With r2SCAN+U, we obtain for monoclinic Na$_3$NpBr$_6$ (P2$_1$/c) a mean Bader charge (Na) of 0.89 e, a mean Bader charge (Np) of 2.00 e and a mean Bader charge (Br) of -0.78 e.

With r2SCAN, we obtain for orthorhombic CaLa$_2$H$_8$ (Immm) an energy above hull of 6 meV/atom, a cohesive energy of 3.29 eV/atom and a density of 4.25 g/cm³.

Calculations on monoclinic Na$_2$PbTcF$_8$ (P2/m) with r2SCAN yield a volume of 14.5 Å³/atom.

Calculations on monoclinic Sr$_2$Ag$_2$In$_3$ (C2/m) with r2SCAN yield a mean Bader charge (Sr) of 1.33 e, a mean Bader charge (Ag) of -0.78 e and a mean Bader charge (In) of -0.37 e.